DFT results

| Compound | Symmetry | Case | Functional | Remark | ¹⁴N isotropic hyperfine coupling constant [MHz] | Nitrogen-14 anisotropic hyperfine parameter (A∥ − a)/2 [MHz] | e²Qq/h (¹⁴N) [MHz] | Quadrupolar asymmetry parameter ηQ | Spin-up minus spin-down electron count in the atom's Voronoi cell [electrons] | Spin-up minus spin-down s occupation in the atom's PAW sphere [electrons] |
|---|---|---|---|---|---|---|---|---|---|---|
| wurtzite AlN | P6₃mc, No. 186 | Al-site Si, charge 0, spin 1/2, about Cs symmetry, nucleus: N with 4 Al at 1.87 to 1.88 Å, 3.52 Å from the atom with the most spin | HSE06 | this charge is never the stable one | 24.8 | 1.24 | -0.16 | 0.82 | 0.040 | 0.008 |